Compound; Symmetry; System; Functional; Remark; Result
Pd3B; Pnma; r2SCAN structure, axes c < a < b; PBEsol + Boltzmann transport with a constant mean free path; the same calculation in r2SCAN missed its lab check; "effective carrier density derived from the magnitude of the averaged Hall coefficient at 295 K 5.39 ×10²² cm⁻³; Hall mobility μ_H at 295 K per nanometer of mean free path 0.879 cm² V⁻¹ s⁻¹"
α-Al2O3; R-3c; interstitial C, charge +3, spin 1/2, about C1 symmetry, nucleus: Al with 6 O at 1.83 to 2.05 Å, 2.36 Å from the atom with the most spin; PBEsol on HSE06 geometries; "a lower, rearranged state exists; the isotropic part lacks core polarization"; "²⁷Al isotropic hyperfine coupling constant -5.07 MHz; b(²⁷Al) = (A_∥ − A_iso)/2 1.13 MHz"
amorphous In-Ga-Zn oxide (In:Ga:Zn = 2:1:3); -; "O atom (bonded to 1 In, 1 Ga and 2 Zn; 3.34 Å from the defect) at an O vacancy (charge 0; the missing O was bonded to 1 In, 1 Ga and 2 Zn; nearest metals Ga at 1.7 Å, In at 1.9 Å, Zn at 2.0 Å, Zn at 2.6 Å and Ga at 2.8 Å)"; DFT-r2SCAN; "not checked against measurements; a learned potential made the glass; it may ionize in a larger cell; with the core hole its sign may differ"; "initial-state O 1s core-level binding energy shift relative to the O average in the defect-free film 0.27 eV; initial-state O 1s core-level shift (CLS) from the same atom's binding energy in the pristine structure -0.21 eV"
TaC; Fm-3m; interstitial Si; DFT-r2SCAN; -; "q_Bader(Si) 2.58 e; local magnetic moment on Si 0.0 Bohr magnetons; V_rel 17.2 Å3; nearest Si–C separation 1.85 Å; nearest Si–Ta separation 2.35 Å"
reaction CH₃C(O)₂CHC(CH₂)O* + O* → CH₃C(O)₂CHC(CH)O* + OH* on the Ru(101̄1) surface; -; -; harmonic transition-state theory on optB88-vdW//rev-vdW-DF2; "the same calculation in rev-vdW-DF2 missed its lab check on barriers; close to its periodic image, so may depend on the cell's size"; "log10 k_fwd (s⁻¹ per site, unit coverages) at 200 °C -3.7; log10 k_fwd (s⁻¹ per site, unit coverages) at 300 °C -0.8; log10 k_fwd (s⁻¹ per site, unit coverages) at 400 °C 1.2; log10 of the reverse rate constant in s⁻¹ at 300 °C, per site at unit coverages 5.3"
polar orthorhombic (Pca21) ZrO2 with Ga on 6.25% of the cation sites and compensating vacancies on 1.56% of the O sites; -; (001) film at -3% biaxial strain, one quasi-random Zr30Ga2O63 cell; r2SCAN+rVV10; -; "cell volume normalised by the number of cation sites 32.36 Å3; avg. polar displacement of anions vs. ideal fluorite lattice sites 0.260 Å; in-plane film stress, averaged over the two in-plane directions (tensile > 0) -14.2 GPa"
insertion reaction Ti(CH₃)Cl₃ + SiH₂ → Ti(SiH₂Cl)(CH₃)Cl₂ in the gas phase; -; -; CCSD(T)//ωB97X-D3(BJ); the same calculation in ωB97M-V missed its lab check on transition metals' reaction enthalpies; heat of reaction ΔH at 298 K -122.1 kJ/mol
F_S in free-standing monolayer 1T-SnS₂; -; -; r2SCAN+rVV10+SOC; "depends on the cell's size; a carrier spreads over the cell; such values missed their lab check"; "E(+/0) - E_VBM 1.55 eV; donor ionization energy (+/0) 0.41 eV; ε(+1/0) vs. vacuum -5.56 eV"
H₂PO₄⁻-induced splitting of Si(OH)₂F-OSiH₃ (SiO₂ model cluster) at its Si–O bond under aqueous conditions; -; 3 additional explicit water molecules, 1 M etchant, associative mechanism; r2SCAN-D4/SMD//B3LYP-D4; this method missed its lab check; "largest free energy barrier at 25 °C measured from the reactants or any preceding minimum 44.0 kJ/mol; log10(k_Eyring/s⁻¹) per bond at 25 °C with 1 mol/L etchant 5.1"
gas-phase reaction GaMe2(OSiH3) → GaMe(OSiH3) + Me; -; -; a collision-limit estimate on ωB97M(2)//PBE0-D3(BJ); not checked against measurements; "upper bound on log10(k∞/s⁻¹) at 200 °C -17.2; upper bound on log10(k∞/s⁻¹) at 300 °C -11.0; upper bound on log10(k∞/s⁻¹) at 400 °C -6.7"
OH adsorbed on hydroxylated bixbyite Y2O3(111), with 3.1 bridging OH per nm²; -; molecularly adsorbed at 0.52 per nm²; RPBE-D3//r2SCAN+rVV10; "not checked against measurements; the gap nearly closes, so it's sensitive to the cell and method"; binding energy to the surface (negative if bound) -1.87 eV
bare W(110); -; "reaction SiH(NMe2)3 → Si(NMe2)3* + H* (SiH(NMe2)3 = tris(dimethylamino)silane) at a full inhibitor layer of butanethiol (bound by BuSH → C4H9* + S* + ½ H2; 2.7 per nm²), less one molecule per cell,, 1.48 nm² cell, gas at 10 Pa"; transition-state theory on r2SCAN+rVV10; "not checked against measurements; assumes that the H is carried off; the inhibitors move aside, over an unknown barrier; with estimated vibrations"; "log10(net TOF / s⁻¹) at 150 °C, without competing reactions 4.3; log10(net TOF / s⁻¹) at 250 °C, without competing reactions 4.3; log10(net TOF / s⁻¹) at 350 °C, without competing reactions 4.2"
amorphous SiO₂ with a surface OH density of 4.1 nm⁻²; -; "etch step (*O)2SiF2 + NH3(g) → (*O)SiF2(NH2) + *OH (NH3 breaking the Si-O back bond; once the site has reacted with 1 HF), 1.45 nm² slab cell, reaction at the Si with starting bonds of 1.57 and 1.58 Å to F and 1.59 and 1.61 Å to O, of which the 1.59 Å one is cleaved"; r2SCAN+rVV10; "one patch of a glass that a learned potential made; one site of one small amorphous model; the surface is metastable, as it has a lower form"; "E_HOMO (slab, before reaction, vs. vacuum) -8.03 eV; vacuum-aligned LUMO level of the starting slab -1.70 eV"
the gas-phase ion-pair formation e⁻ + AuF2 → AuF⁺ + F⁻ + e⁻; -; -; CCSD(T)//ωB97X-D3(BJ); not checked against measurements; 0 K thermochemical threshold energy 10.49 eV
one Pt atom on free-standing monolayer h-BN with a single B vacancy whose 3 rim atoms are replaced by O; -; -; HSE06+rVV10 on r2SCAN+rVV10 geometries; the same calculation in r2SCAN+rVV10 missed its lab check; "E_bind at the most favourable binding site, free-atom reference, positive when bound 1.60 eV; E_TS − E_free atom for penetration through the sheet 0.65 eV; energy at the most stable site relative to an adatom on the pristine sheet -0.05 eV; saddle-point energy for permeation through the sheet, relative to an adatom on the pristine sheet 2.20 eV"
vapor-phase conversion of Nb(CH₃O)₅ and Al(CH₃)₃ into Nb(CH₃O)₄(CH₃) and Al(CH₃O)(CH₃)₂ by exchange of ligands; -; -; collision-limit rate theory on PBE0-D3(BJ)//ωB97X-D3(BJ); "not checked against measurements; no saddle was found, and the real rate may be far lower; the pair may be trapped as a complex"; "upper limit to log₁₀ k at 100 °C (high-pressure limit, k in cm³ molecule⁻¹ s⁻¹) -9.5; upper limit to log₁₀ k at 200 °C (high-pressure limit, k in cm³ molecule⁻¹ s⁻¹) -9.5; upper limit to log₁₀ k at 300 °C (high-pressure limit, k in cm³ molecule⁻¹ s⁻¹) -9.5; upper limit to log₁₀ k at 400 °C (high-pressure limit, k in cm³ molecule⁻¹ s⁻¹) -9.4"
single Cu adatom on Ta(110) with Ge in a quarter of its top layer; -; -; r2SCAN+rVV10; "not checked against measurements; a lower site may have been missed; the clean slab's structure differs between functionals; the added element's arrangement is assumed"; "lowest hopping diffusion barrier 0.509 eV; exchange-mechanism migration barrier of the adatom at the surface 0.473 eV"
amorphous TiO₂ with 4.1 OH/nm²; -; "reaction O-H* + HfCl4 → O-HfCl3* + HCl at a full inhibitor layer of butylphosphonic acid (bound by BuPO3H2 + OH* → PC4H10O3* + H2O; 3.4 per nm²), supercell area of 1.46 nm²"; r2SCAN+rVV10; "not checked against measurements; a surface atom is drawn up, over an unknown barrier; from a constrained structure, not a true saddle; one patch of a glass that a learned potential made"; "transition-state energy referenced to the reactants at infinite separation 1.59 eV; activation barrier relative to the adsorbed state 3.20 eV; increase in TS energy caused by the inhibitor, relative to the uninhibited surface, each at its best site 3.06 eV"
clean TiN(100) surface; -; "reaction [C5H7O2]* + HfCl4 → Cl* + [C5H7O2]HfCl3* at a full inhibitor layer of acetylacetone (enol) (bound by Hacac → C5H7O2* + ½ H2; 3.4 per nm²), less one molecule per cell,, supercell area of 1.78 nm²"; rev-vdW-DF2//r2SCAN+rVV10; "not checked against measurements; from a constrained structure, not a true saddle; the top may be a constrained point on the way into the layer"; transition-state energy referenced to the reactants at infinite separation -0.38 eV
free-standing (1̄01) slab of monoclinic (P21/c) HfO₂ with 8 cation layers; -; 1×2 in-plane supercell, unpassivated; r2SCAN+rVV10; not checked against measurements; "surface formation energy (mean of both faces) 1.85 J/m2; energy with respect to the bulk monoclinic (P21/c) phase 500.8 meV per cation; magnitude of the vacuum-level step across the film 0.00 eV"
Si(100)-(2×1), with one F on each dimer atom; -; "etch step (*Si)CF3 → *SiF + CF2(g) (CF2 leaving; once the site has reacted with 2 F2; C in place of the reacting Si atom), 1.18 nm² cell"; RPBE//r2SCAN+rVV10; "r2SCAN+rVV10 missed its lab check on desorption; may include the relief of strain in an etched pit; other bonds change too"; "ΔE_rxn (to separated products) 0.38 eV; E_des of the gaseous product -0.18 eV"
SiN(C(CH₃)(NCH₃))(CH₃)(ads) on Ni(111); -; -; r2SCAN+rVV10//rev-vdW-DF2; the same calculation in rev-vdW-DF2 missed its lab check; formation energy relative to CH₄(g), NH₃(g), SiH₄(g) and H₂(g) 2.79 eV
Cu_i in amorphous MgAl₂O₄; -; total charge 0, sample mean over the set of cells; HSE06 on r2SCAN geometries; "not checked against measurements; a learned potential made the glass; charge or spin leaves the guest in some cells; an electronic state is unsure"; ΔE‡ for 10 Å migration from the lowest-energy site 1.86 eV
the gas-phase dissociative ionization e⁻ + Zn(EtCp) → Zn + EtCp⁺ + 2 e⁻; -; -; r2SCAN-D4//ωB97X-D3(BJ); "not checked against measurements; a ground state's spin is unsure"; 0 K thermochemical threshold energy 8.42 eV
AbA BaB AbA BaB AbA-stacked 5-layer WS₂; -; anion positions in capital letters, lowest atomic plane first; optB86b-vdW; not checked against measurements; "lattice const. (fixed to the 1L value) 3.168 Å; interlayer adhesion energy per interface 25.41 meV Å⁻²; electrostatic potential difference (vacuum above minus vacuum below) 0.0 mV; OOP 2D polarization (positive when pointing up) 0.000 pC/m"
ordered Hf₀.₅Zr₀.₅O₂; Pc; Al–vacancy complex (Al_Hf–V_O), polar orthorhombic phase, Hf and Zr in alternate (001) planes, charge +2, spin 1/2, on the O site with 2 Hf and 2 Zr at a mean 2.19 Å, about C1 symmetry, nucleus: Al with 6 O at 1.91 to 1.96 Å, part of the defect, 1.94 Å from the atom with the most spin; DFT-HSE06; the isotropic part lacks core polarization; "²⁷Al principal hyperfine constant A_ii (smallest in magnitude) -24.6 MHz; principal ²⁷Al hyperfine coupling of second-largest magnitude -27.4 MHz; largest-magnitude principal component of A(²⁷Al) -27.8 MHz"
sixfold-coordinated site on GaF₃(011̄2); -; ligand transfer F* + AlCl(CH3)2 → Cl* + AlF(CH3)2, which hands Cl to a top Ga atom (originally bonded to 6 F), cell area 2.01 nm²; r2SCAN+rVV10; not checked against measurements; "binding energy of the reactant on the surface before reaction (negative if bound) -2.52 eV; net reaction energy including product desorption, relative to the separated reactants -0.43 eV; reaction energy from the separated reactants to the adsorbed products, before desorption -3.09 eV; energy to desorb the gaseous product 2.66 eV"
a-InGaZnO (In:Ga:Zn = 1:1:4); -; "O atom (neighbours Zn at 1.90 Å (which has 3 O), Ga at 1.93 Å (5 O), In at 2.16 Å (4 O); 2.15 Å from the defect) at an O vacancy (charge +2; the missing O was bonded to 1 In and 3 Zn; nearest metals In at 1.6 Å, Zn at 2.5 Å, Zn at 2.5 Å, Zn at 2.7 Å and Ga at 3.0 Å)"; DFT-r2SCAN; "such values missed their lab check; a learned potential made the glass"; "¹⁷O quadrupolar coupling constant C_Q 5.76 MHz; η (EFG) 0.65"
aluminum; Fm3̄m; A-type step on the (111) surface, non-reconstructed (335) vicinal slab, 1 ML step height, 9.0 Å terrace width; LDA on rescaled PBEsol geometries; "the same calculation in r2SCAN+rVV10 missed its lab check; not converged with the slab's thickness or the k-mesh"; "formation energy per step-edge period 253 meV; E_step per unit length 89.8 meV/Å"
neutral Ne atom interacting with a neutral Mg atom in vacuum; -; zero of energy at infinitely separated atoms, lowest electronic state obtained; scalar-relativistic CCSD(T); not checked against measurements; "interatomic potential energy U(r) at r = 0.35 Å 841.9 eV; interatomic potential energy U(r) at r = 0.4 Å 594.8 eV; interatomic potential energy U(r) at r = 0.45 Å 433.1 eV; interatomic potential energy U(r) at r = 0.5 Å 324.9 eV; interatomic potential energy U(r) at r = 0.6 Å 200.6 eV; interatomic potential energy U(r) at r = 0.7 Å 139.1 eV"
a-In-Ga-O (cation ratio In:Ga = 1:2); -; "In atom (neighbours O at 2.05, 2.05, 2.13, 2.19 and 2.23 Å; nearest metal Ga at 3.11 Å; 4.66 Å from the defect) at an O vacancy (charge +1; the missing O was bonded to 3 Ga; nearest metals Ga at 1.8 Å, Ga at 2.3 Å, Ga at 2.7 Å, Ga at 2.9 Å and Ga at 3.0 Å)"; LAK on r2SCAN geometries; "a learned potential made the glass; it may ionize in a larger cell; this form is never the stable one in HSE06"; "integrated s spin density within the atom's PAW sphere 0.004 electrons; l = 1 projected spin population in the atom's PAW augmentation sphere 0.002 electrons; n_d↑ − n_d↓ in the atom's PAW sphere 0.001 electrons"
adsorbed TiBr₄ on clean RuAl(110); -; molecularly adsorbed at 1.00 per nm²; r2SCAN+rVV10; "partly dissociated, with a bond stretched by over 18%; at best metastable, as a reacted form is lower in r2SCAN+rVV10"; "surface deformation energy 0.26 eV; deformation energy of the adsorbate 3.82 eV; ΔE_int of the deformed adsorbate and slab -7.98 eV; E_c^nl contribution to E_ads -0.81 eV; change in zero-point vibrational energy on adsorption 0.00 eV; highest harmonic ν̃ of the adsorbate 342 cm^-1"